La2OSBr2 (Pmc21) by r²SCAN+rVV10 → effective mass of holes in the b direction 2.5 m_e, a-axis hole effective mass 4.2 m_e, hole effective mass along c 4.9 m_e
Ca6Pt2Au (Immm) by r2SCAN → absorption cross section per unit volume of a small sphere in water from 400 to 700 nm 51 μm²/μm³, absorption cross section per unit volume of a small sphere in water from 700 to 1350 nm 4.9 μm²/μm³
Pu3Li4SbS8 (R-3m, rhombohedral) by r2SCAN → electron effective mass 7.90 m_e
PdNaF4 (P21/c, monoclinic) by r²SCAN shifted to the HSE06 gap → n(589 nm) for E ⊥ bc 1.73, refractive index along the b axis at 589 nm 1.95, refractive index for 589 nm light polarised parallel to the c-axis 2.06
IrHf3C (Cmcm, orthorhombic) by r2SCAN → average Hf Bader charge 1.59 e, average Ir Bader charge -2.52 e, average C Bader charge -2.24 e
V3Ni12Ga (P4/mmm) by r2SCAN → formation enthalpy -0.2 eV atom⁻¹
Ir5Hf4Ca (P4/mmm, tetragonal) by r2SCAN → color coordinate L* 69, CIE a* 7, yellowness (b*) 7, CIE 1976 a,b chroma 10
Rh2TiY2 (C2/c, monoclinic) by r2SCAN → mean Bader basin volume V_Bader of Y 16.8 Å³, mean Bader basin volume V_Bader of Ti 15.3 Å³, mean Bader basin volume V_Bader of Rh 27.8 Å³
Ag4Sr3Ba (Pm, monoclinic) by r2SCAN → electric field gradient Vzz at Ba -5.37 ×10²¹ V/m², asymmetry parameter of the electric field gradient at Ba 0.78, magnitude of the Ba quadrupole coupling constant 30.7 MHz, maximum barium nuclear quadrupole resonance (NQR) frequency 16.8 MHz
Bi2Y3Te (P-3m1, trigonal) by r²SCAN+rVV10 → mean Bader basin volume V_Bader of Y 17.4 Å³, mean Bader basin volume V_Bader of Bi 44.0 Å³, mean Bader basin volume V_Bader of Te 42.4 Å³
Ga6NiCo5 (Cmmm, orthorhombic) by r2SCAN → compression modulus 179 GPa
AuTi4C2 (Cmcm, orthorhombic) by r2SCAN → absorption cross section per unit volume of a small sphere in water from 400 to 700 nm 14 μm²/μm³, absorption cross section per unit volume of a small sphere in water from 700 to 1350 nm 6.4 μm²/μm³